Simulation summary

At the HISS level, an O vacancy with added 2 F near the interface of monoclinic HfO2(001) on amorphous SiO2 (0.7 Å into the monoclinic HfO2 from interface 1) (remark: one site in one model; shallow levels aren't counted; includes a wider rearrangement of the stack) shows a lowest-formation-energy charge state at the VBM of monoclinic HfO2 of 2 e and a stable charge with the Fermi level at the CBM of monoclinic HfO2 of 0.00 e.